Simulation summary

Ni2InAlO5 (C2/m) by HSE06 hybrid DFT -> volume per atom 10.4 Å^3/atom
Zr₃In₂B₄ (#164) by r2SCAN meta-GGA -> volume per atom 14.6 Å^3/atom
Y₂CoSe₂F₄ (#6) by r2SCAN+rVV10 -> volume per atom 15.7 Å^3/atom
Ga3S7 (R-3m) by r2SCAN+rVV10 -> volume per atom 18.7 Å^3/atom